Simulation summary

HSEsol run on V6AlSn (P3) (remark: doubtful: it includes the strain energy of another functional's geometry) finished: relative energy vs. Pm-3 ordering = -38.43 meV atom⁻¹
SCAN+rVV10 run on ordered Cr3Sn0.5Si0.5 (P3, No. 143) (remark: doubtful: it includes the strain energy of another functional's geometry) finished: relative energy vs. Pm-3 ordering = -1.430 meV atom⁻¹